Simulation summary

Crystal, Space group, Case, Method, Result
Pd3IrSc2Si4, P-4m2, 193Ir Mössbauer spectrum, DFT-r2SCAN, Ir Mössbauer shift δ (w.r.t. Ir metal) 0.04 mm/s
SrIr4In2Ge4, I-42m, 193Ir Mössbauer spectrum, DFT-r2SCAN, Ir Mössbauer shift δ (w.r.t. Ir metal) -0.36 mm/s
PtIr4, I4/m, 193Ir Mössbauer spectrum, DFT-r2SCAN, Ir Mössbauer shift δ (w.r.t. Ir metal) -0.15 mm/s
IrSr2Ba, Cmcm, 193Ir Mössbauer spectrum, r2SCAN+rVV10, Ir Mössbauer shift δ (w.r.t. Ir metal) 2.24 mm/s
YIr2Al5, Immm, 193Ir Mössbauer spectrum, DFT-r2SCAN, Ir Mössbauer shift δ (w.r.t. Ir metal) 1.32 mm/s
GaFeIr2, Fm-3m, 193Ir Mössbauer spectrum, DFT-r2SCAN, Ir Mössbauer shift δ (w.r.t. Ir metal) -0.82 mm/s; iridium quadrupole splitting Δ 0.00 mm/s
La3Ir2CuIn3, P-62m, 193Ir Mössbauer spectrum, DFT-r2SCAN, Ir Mössbauer shift δ (w.r.t. Ir metal) 1.44 mm/s
IrNiCo14, P4/mmm, 193Ir Mössbauer spectrum, DFT-r2SCAN, Ir Mössbauer shift δ (w.r.t. Ir metal) 1.10 mm/s